DFT results

When the reaction Mo(NtBu)2(NMe2)2 → Mo(NtBu)2(NMe2)* + NMe2* (Mo(NtBu)2(NMe2)2 = bis(tert-butylimido)bis(dimethylamido)molybdenum) at a full inhibitor layer of butanal (bound by butanal → C4H7O* + ½ H2; 4.0 per nm²), less one molecule per cell, on bare tungsten(110) (lateral cell area: 1.48 nm²) is calculated with rev-vdW-DF2//r²SCAN+rVV10 (remark: not checked against measurements; the inhibitors move aside, over an unknown barrier), the ΔE_TS (vs. separated reactants) is 1.15 eV, the activation barrier relative to the adsorbed state is 2.03 eV, the change in transition-state energy due to the inhibitor (inhibited − uninhibited, most favorable site on each) is 5.90 eV and the ΔE_rxn (separated reactants → adsorbed products) is -0.21 eV.
We ran r²SCAN+rVV10//rev-vdW-DF2 on the reaction Co(acac)3(g) + Al(CH3)3(g) → CoAl(s) + 4 CH3CCH(g) + 6 CO(g) + 7 H2(g) (acac: acetylacetonate) (remark: this method missed its lab check, putting depositions too far uphill) and found that its reaction energy without zero-point or thermal corrections is 18.72 eV, its Gibbs reaction energy at 200 °C, all gases at 1 bar each is 6.28 eV, its Gibbs reaction energy at 300 °C, all gases at 1 bar each is 4.12 eV and its Gibbs reaction energy at 400 °C, all gases at 1 bar each is 1.96 eV.
When the gas-phase reaction Al(N(CH3)2)2I → Al(N(CH3)2)2 + I is calculated with a collision-limit estimate on CCSD(T)//PBE0-D3(BJ) with Lindemann falloff (remark: not checked against measurements), the log10 of an upper bound on the rate constant in s⁻¹ at 300 °C, in 100 Pa of N₂ is -16.1.
We ran PBEsol + Boltzmann transport with a constant mean free path on cubic lutetium dihydride (r2SCAN lattice parameters and atomic positions) (remark: not checked against measurements) and found that its transverse orbital magnetoresistance Δρ/ρ at Bλ = 100 T nm (averaged over three axes) is 0.056 %, its transverse orbital magnetoresistance Δρ/ρ at Bλ = 1000 T nm (averaged over three axes) is 4.8 %, its longitudinal orbital magnetoresistance Δρ/ρ at Bℓ = 100 T nm, averaged over three axes is 0.060 % and its longitudinal orbital magnetoresistance Δρ/ρ at Bℓ = 1000 T nm, averaged over three axes is 5.0 %.
We ran HSE06-D3//r²SCAN+rVV10 on adsorbed CF₃COOH on unpassivated Si(100) with a p(2×2) buckled-dimer reconstruction (non-dissociative adsorption, θ = 0.85 nm⁻²) (remark: the same calculation in r2SCAN+rVV10 missed its lab check; at best metastable, as a reacted form is lower in r2SCAN+rVV10) and found that its adsorption energy, negative when adsorption is favourable is -1.93 eV.
When an O atom (of a hydroxyl; neighbours Zn at 1.99 Å (which has 5 O), In at 2.21 Å (6 O), In at 2.45 Å (6 O); H at 0.967 Å; 0.97 Å from the defect) at interstitial H (charge +1; as a hydroxyl; nearest metals Zn at 2.5 Å, Ga at 2.5 Å, In at 2.6 Å, In at 2.8 Å and In at 2.9 Å) in amorphous 3:1:2 indium-gallium-zinc oxide is calculated with r²SCAN with a full core hole (remark: such values missed their lab check; a learned potential made the glass), the O K-edge XAS onset shift vs. the same atom in the defect-free structure is 2.18 eV and the defect-induced shift of the same atom's O K-edge absorption centroid is 0.76 eV.
We ran r²SCAN ΔSCF on r²SCAN+rVV10 geometries on a C atom (bonded to 3 H and Si; one of 3 alike) of intact adsorbed SiMe3(NMe2) on Ir(111) slab with a p(2×2) array of O adatoms in threefold fcc positions (¼ monolayer) (surface concentration Γ = 0.98 nm⁻²) (remark: its lab check passed, but had no case like this; at best metastable, as a reacted form is lower) and found that its carbon 1s electron binding energy below the Fermi level after calibration against a single experimental peak is 283.79 eV.
When SiClI2 adsorbed on Ni-terminated δ-Ni2Si(100) (axes b < a < c) is calculated with optB88-vdW//rev-vdW-DF2 (remark: the same calculation in rev-vdW-DF2 missed its lab check; a bond is so stretched that an adsorbate may be little more than its pieces; some starts fell apart, so it may be short-lived), the formation energy (gas-phase reference states: HCl, SiH₄, HI, H₂) is -4.84 eV.
When AlMe2Cl adsorbed on bare Ru(0001) (coverage 0.99 per nm², intact) is calculated with r²SCAN+rVV10 (remark: at best metastable, as a reacted form is lower in r2SCAN+rVV10), the adsorption-induced deformation energy of the surface is 0.27 eV, the molecular deformation energy on adsorption is 0.70 eV, the interaction energy (E_int) of the distorted fragments, adsorbate and surface is -3.23 eV and the E_c^nl contribution to E_ads is -0.62 eV.
We ran r²SCAN with HSE06 band edges on a sulfur-on-carbon substitution (SC) in 3C-silicon carbide (remark: a further charge may be stable) and found that its most positive stable charge state is 2 e and its lowest stable charge state is 0.00 e.
When polar orthorhombic (Pca21) ZrO₂ with Ce on 6.25% of the cation sites (film constrained in plane to the (001) net of the polar phase, biaxially strained by -3%, own lowest-energy orientation, alloy modeled by one Zr₃₀Ce₂O₆₄ SQS) is calculated with LDA (remark: not checked against measurements), the shortest pseudocubic lattice parameter is 4.892 Å, the intermediate pseudocubic lattice constant is 5.072 Å and the max(a_pc, b_pc, c_pc) is 5.294 Å.
We ran HSE06 ΔSCF on r²SCAN geometries on an O atom (neighbours Ga at 1.94 Å (which has 5 O), Zn at 2.00 Å (4 O), Zn at 2.00 Å (4 O), Ga at 2.05 Å (4 O); 2.39 Å from the defect) at interstitial H (charge -1; as H on metal; nearest metals Ga at 1.7 Å, Zn at 1.9 Å, Ga at 2.4 Å, Ga at 2.6 Å and Ga at 3.2 Å) in melt-quenched amorphous InGaZnO₄ (quench rate 3 K/ps) (remark: not checked against measurements; a learned potential made the glass; usually not the lowest form at this charge; without the cell's charged background, about 0.2 eV higher per unit of positive charge) and found that its ΔBE(O 1s) relative to the O mean in the defect-free film is -0.29 eV.
When an I atom (bonded to Hf, and to Cu of the surface; one of 2 alike) of intact adsorbed HfI4 on clean (111) surface of copper (surface concentration Γ = 1.14 nm⁻²) is calculated with PBEsol ΔSCF on r²SCAN+rVV10 geometries (remark: its lab check passed, but had no case like this), the iodine 3d5/2 electron binding energy below the Fermi level after calibration against a single experimental peak is 619.69 eV.
We ran ωB97M-V/SMD//B3LYP-D4 on the aqueous cleavage of the Ge-Si bond of GeH(SiH3)2-SiH3 (a cluster model of SiGe) by F⁻ (3 further explicit waters, etchant at 1 mol/L, direct path with no adduct) (remark: this method missed its lab check; the change with temperature is unreliable; ωB97M-V's barriers for Ge and SiGe are far above those from measured etch rates) and found that its Gibbs free energy barrier at 80 °C (largest rise from the reactants or any preceding minimum) is 183.2 kJ mol⁻¹ and its log₁₀(k_TST/s⁻¹) per bond (80 °C, [etchant] = 1 M) is -14.2.
When B on Ga's site at the coherent twin boundary on (111) in GaAs (F-43m) (a rotation twin, charge 0) is calculated with HSE06 on r²SCAN geometries (VASP) (remark: not checked against measurements), the ΔE_seg (site adjacent to the fault plane, nearest position, negative = segregation favored) is 0.043 eV and the E_seg at the most stable site near the fault, negative for binding is -0.011 eV.
When the B2(a) → 2 B(a) step on a NbSi₂(101̄2) slab with Si termination is calculated with harmonic transition-state theory on r²SCAN+rVV10//rev-vdW-DF2 (remark: the same calculation in rev-vdW-DF2 missed its lab check on barriers; the surface itself rearranges; a lower path, on which other bonds change too, may exist), the base-10 logarithm of the forward reaction rate constant in s⁻¹ at 200 °C is 3.2, the base-10 logarithm of the forward reaction rate constant in s⁻¹ at 300 °C is 4.9, the base-10 logarithm of the forward reaction rate constant in s⁻¹ at 400 °C is 6.1 and the log10 of the backward rate constant in site⁻¹ s⁻¹ at 300 °C and unit coverages is -1.4.
We ran B2GP-PLYP-D3(BJ)//ωB97X-D3(BJ) on the gas-phase dissociation SiCl3(NHMe) → SiCl2(NHMe) + Cl (remark: not checked against measurements) and found that its bond dissociation energy D_0 is 4.69 eV.
We ran optB88-vdW//r²SCAN+rVV10 on the reaction MoF6 → MoF6* (between the inhibitors) at a full inhibitor layer of ethanol (bound by EtOH → C2H5O* + ½ H2; 6.7 per nm²) on clean TiN(100) (lateral cell area: 1.78 nm²) (remark: not checked against measurements; its electronic state is in doubt; the adsorbed precursor is ionized, so this holds only at about one per cell; the top may be a constrained point on the way into the layer) and found that its activation barrier relative to the adsorbed state is 1.16 eV.
When the surface reaction CH₃CCHC(CH₂)O_ads → CH₃CCHCCH₂_ads + O_ads on NiSi(111), Ni/Si termination is calculated with RPBE//rev-vdW-DF2, the activation energy from the adsorbed reactant is 0.94 eV.
When the reaction Si-N + HF → Si-F + H-N of one molecule with one Si-N bond in non-crystalline Si₂N₂O (for one typical Si–N bond of length 1.75 Å, Si bound to 1 O and 3 N, departing N bound to 3 Si, Si–N–Si angles of 87° and 134° to this bond) is calculated with r²SCAN+rVV10 (remark: a learned potential made the glass; other bonds change too; the highest of 3 saddles), the zero-point energy correction to the transition-state energy relative to the free gas and the empty glass is -0.01 eV.
We ran r²SCAN+rVV10 on a rutile cell of 8 TiO₂ formula units in which germanium replaces 1 of the titanium atoms ((110) film coherently strained to MoO₂, space group Cm) (remark: not checked against measurements; for one orientation of the dopants) and found that its ECN of Ge is 5.1, its largest deviation of Ge from its ideal lattice site is 0.23 Å and its largest deviation of O from its ideal lattice site is 0.06 Å.
We ran HSE06 + transition-state theory with a kT/h prefactor on an O vacancy near the interface of amorphous Al2O3 on amorphous InGaZnO4 (1.6 Å into the amorphous InGaZnO4 from interface 2, total charge +2, reaction: H in the O vacancy + H on a nearby anion → the vacancy + H2) (remark: one path at one site in one model; the reactants have a lower arrangement; not checked against measurements) and found that its decadic logarithm of the forward rate constant in 1/s, corrected for zero-point energy, at 125 °C is -1.5 and its decadic logarithm of the forward rate constant in 1/s, corrected for zero-point energy, at 400 °C is 4.6.
When copper in an interstitial position (Cuᵢ) in rutile magnesium fluoride (#136) is calculated with r²SCAN with HSE06 band edges (remark: a lower state may be missing; a charge may not be stable; the carriers may be the host's own), the most positive stable charge state is 3 e.
When off-center H on Si's site in NiSi2 (Fm-3m) is calculated with r2SCAN (remark: not checked against measurements; the real crystal may never be dilute in its defects), the ΔE_f relative to the most stable H site (Ni-rich limit set by E_f = 0 for a native defect) is 0.00 eV, the ΔE_f relative to the most stable H site (Si-rich limit set by E_f = 0 for a native defect) is 0.44 eV and the formation energy relative to the most stable H site, at the midpoint of the chemical potential range is 0.00 eV.
When the Si-Si dimer bond cleavage step of silicon etching by aqueous HF₂⁻ (modeled at SiH-Si in a cage of nine Si atoms cut from Si(100) and capped with H) (1 M etchant, 3 more waters treated explicitly, associative channel) is calculated with ωB97M-V/SMD//B3LYP-D4 (remark: this method missed its lab check; the change with temperature is unreliable), the Gibbs free energy barrier at 80 °C (largest rise from the reactants or any preceding minimum) is 82.4 kJ mol⁻¹ and the log₁₀(k_TST/s⁻¹) per bond (80 °C, [etchant] = 1 M) is 0.7.
When the gas-phase dissociative electron attachment e⁻ + GaMe(SiMe3) → Ga(SiMe3) + CH3⁻ is calculated with ωB97M-V//ωB97X-D3(BJ) (remark: not checked against measurements), the thermochemical threshold at 0 K is 1.74 eV.
We ran PBE0-D3(BJ)/SMD//B3LYP-D4 with no outer waters on the complexation reaction [HfCl₄(H₂O)₂] + Cl⁻ ⇌ [HfCl₅(H₂O)]⁻ + H₂O in aqueous solution (remark: the same calculation in ωB97M-V/SMD missed its lab check; the method's mean absolute error on like measurements is 8.8 log units) and found that its lg K for complex formation at 25 °C is 7.7.
We ran r²SCAN+rVV10 on monoclinic P21/c HfO₂ doped with 37.5% Sn on the cation sites (zero pressure, one Hf₂₀Sn₁₂O₆₄ SQS) (remark: the monoclinic phase is strongly distorted) and found that its ⟨ε^S⟩, static relative permittivity is 21.5, its lowest principal static dielectric constant at constant strain is 14.1, its median principal value of the static relative permittivity tensor, constant strain is 20.6 and its largest principal static dielectric constant at fixed strain is 29.8.
We ran scalar-relativistic r²SCAN on an isolated pair of neutral Co and Ni atoms (lowest electronic state found, spin-unrestricted) and found that its expectation value of S² at a separation of 1.2 Å is 3.77, its expectation value of S² at a separation of 1.3 Å is 3.77, its expectation value of S² at a separation of 1.4 Å is 3.77, its expectation value of S² at a separation of 1.5 Å is 3.77, its expectation value of S² at a separation of 1.6 Å is 3.80 and its expectation value of S² at a separation of 1.8 Å is 3.80.
We ran rev-vdW-DF2 on r²SCAN+rVV10 geometries on one platinum atom on an unsupported 1H-phase WSe₂ monolayer with one selenium vacancy on the upper side (remark: the same calculation in r2SCAN+rVV10 missed its lab check) and found that its E_sheet + E_free atom − E_sheet+atom at the most stable site is 5.93 eV, its relative energy of the permeation transition state (reference: isolated atom) is -0.96 eV, its energy at the most stable site relative to an adatom on the pristine sheet is -3.27 eV and its E_TS for penetration vs. adatom on the pristine sheet is 1.70 eV.
We ran LAK + Landauer transport on the fcc Al(111)/Ta-terminated NaCl-type TaN(111) (7 atomic layers)/fcc Al(111) stack (bottom-up layer order, 16:13:16 surface meshes in the common cell, largest strain 0.5%, in-plane misorientation of close-packed rows 14° between layers 1 and 2 and 14° between layers 2 and 3, crystal axes of the two leads aligned) (remark: the same calculation in r2SCAN missed its lab check on sharp joins of pure metals; an idealized interface; a lower structure may exist) and found that its resistance–area product (RA) is 3.06 fΩ m², its average probability of electron reflection is 81.0 % and its ballistic Landauer conductance per unit area is 0.2644 ×10¹⁵ S/m².
We ran rev-vdW-DF2 on a bilayer of α-In2Se3-type Ga2S3 (fourfold side up) on α-In2Se3-type Ga2S3 (fourfold side down) in AbBcA BcAaB stacking (stacking written from the bottom layer up, anion sites capitalized) (remark: not checked against measurements) and found that its valence band maximum with respect to the top-surface vacuum level is -5.524 eV and its conduction band minimum relative to the top vacuum level is -3.988 eV.